1. TiN(111) ending in a complete oxygen layer at the would-be nitrogen sites, with every third O atom bonded to H, WCl5 adsorbed, supercell area of 0.93 nm²: r2SCAN+rVV10 (remark: not checked against measurements; crowded by its periodic images; includes a surface proton's move; the adsorbed molecule is an ion) non-dissociative adsorption energy (negative if bound) -1.60 eV
2. hydroxylated monoclinic HfO2(-111), with 2.3 terminal OH and 2.3 bridging OH per nm², reaction O-H* + RuO4 → O-RuO3(OH)*, 1.31 nm² cell, gas at 10 Pa: transition-state theory on r2SCAN+rVV10 (remark: this method missed its lab check on sticking probabilities; a lower path may exist; other bonds change too; the adsorbed and transition states count from slightly different forms of the surface; the product can fall back, so it assumes a further step that takes 1 s; the reference surface relaxed to a lower form; the surface rearranged as it relaxed) log10 of net reaction events per site per second at 150 °C, disregarding competing reactions -5.3, log10 of net reaction events per site per second at 250 °C, disregarding competing reactions -4.5, log10 of net reaction events per site per second at 350 °C, disregarding competing reactions -5.7, log10 of net reaction events per site per second at 450 °C, disregarding competing reactions -6.8
3. dried a-SiO2 substrate with strained Si exposed at the surface and free OH at 1.4 groups/nm², reaction Ru(EtCp)2 → RuC14H17* + H* (Ru(EtCp)2 = bis(ethylcyclopentadienyl)ruthenium) at a full inhibitor layer of aniline (bound by aniline → C6H6N* + H*; 1.4 per nm²), less one molecule per cell,, supercell area of 1.45 nm²: HSE06-D3(BJ)//r2SCAN+rVV10 (remark: not checked against measurements; one patch of a glass that a learned potential made; the slab has a lower form) energy change of reaction from isolated reactants to adsorbed products -2.28 eV
4. bare Ru(0001), triisobutylaluminium adsorbed on a full inhibitor layer of aniline (bound by aniline → C6H6N* + ½ H2; 1.9 per nm²), 1.57 nm² cell, gas at 10 Pa: transition-state theory on r2SCAN+rVV10 (remark: not checked against measurements; with estimated vibrations) log10 of the equilibrium fractional coverage by the intact molecule at 250 °C, ignoring reactions 0.0